At the r2SCAN+rVV10 level, a (110)-oriented TaRu surface in Cmmm, no. 65 (film thickness 9.0 Å) shows a work function of 4.60 eV.

According to BEEF-vdW, the (110) surface of In3Se2S2 in C2/m (3.7 Å film) has a work function of 5.52 eV.

At the vdW-DF-C09 level, the (10-10) surface of LuIrAl in P-62m (12.0 Å film) shows a work function of 2.91 eV.

According to HSE06 hybrid DFT, a (100)-oriented LaPd2SbP surface in P4/nmm, no. 129 (film thickness 8.9 Å) has a work function of 4.17 eV.

At the DFT-LDA level, an ultrathin sheet of Nb2WS6 in C2/m, no. 12 (2-layer-thick film) shows a work function of 5.82 eV.

According to vdW-DF-cx, the (11-20) surface of Hf2ZrVN4 in R3m (7.9 Å film) has a work function of 3.04 eV.

According to DFT (PBEsol), the (110) surface of Sc3Pd2Zn in P4/mmm (4.7 Å film) has a work function of 3.55 eV.

At the DFT (PBEsol) level, a (10-10)-oriented CaCu2Ge surface in P6_3/mmc, no. 194 (film thickness 3.6 Å) shows a work function of 3.33 eV.

According to r2SCAN meta-GGA, a (100)-oriented slab of Pd4Au4Bi (thickness t ≈ 9 Å (ordered-cell indices), Li substitution at the outermost Au sites) has a work function of 4.10 eV.

According to r2SCAN meta-GGA, a (110)-oriented Mo4Cr5 surface in I4/mmm, no. 139 (film thickness 12.6 Å) has a work function of 4.69 eV.

According to HSE06 hybrid DFT, a (100)-oriented Zr3FeCu surface in C2/m, no. 12 (film thickness 7.8 Å) has a work function of 2.77 eV.

According to r2SCAN+rVV10, a sheet of MnCoTe2 in P-4m2 (3 layers) (remark: doubtful) has a work function of 4.87 eV.

At the r2SCAN meta-GGA level, a (11-20)-oriented MAX-phase Hf2AlC surface (film thickness 6.5 Å) shows a work function of 3.26 eV.

According to vdW-DF-cx, a (010)-oriented Ir5Pt surface in Cmmm, no. 65 (film thickness 5.8 Å) has a work function of 5.20 eV.

According to r2SCAN+SOC, a (10-10)-oriented Hf3Ti2In3 surface in P6_3/mcm, no. 193 (film thickness 14.2 Å) has a work function of 4.62 eV.

At the DFT (PBEsol) level, a (100)-oriented Ti3MoIr2 surface in Cmmm, no. 65 (film thickness 8.7 Å) shows a work function of 4.66 eV.

According to SCAN+rVV10, a (100)-oriented Nb2Rh surface in I4/mcm, no. 140 (film thickness 6.2 Å) has a work function of 3.85 eV.

According to MS-PBEl, the (11-20) surface of BaLaZn2Si2 in P-3m1 (8.5 Å film) has a work function of 2.81 eV.

According to HSE06 hybrid DFT, a (001)-oriented MoAl2 surface in Cmcm, no. 63 (film thickness 9.2 Å) has a work function of 4.14 eV.

At the HISS level, the (101) surface of ZrW4Mo5 in P4/mmm (12.4 Å film) shows a work function of 3.88 eV.

According to r2SCAN meta-GGA, a (10-10)-oriented W6Ag surface in R-3, no. 148 (film thickness 10.3 Å) has a work function of 4.71 eV.

According to r2SCAN+rVV10, a sheet of VTeSe4 in P-1 (2 layers) has a work function of 5.15 eV.

At the r2SCAN meta-GGA level, a (10-10)-oriented Zr2VCo3 surface in P6_3/mmc, no. 194 (film thickness 13.0 Å) shows a work function of 3.59 eV.

At the DFT-LDA level, a (010)-oriented TiSi surface in Cmmm, no. 65 (film thickness 6.2 Å) shows a work function of 3.84 eV.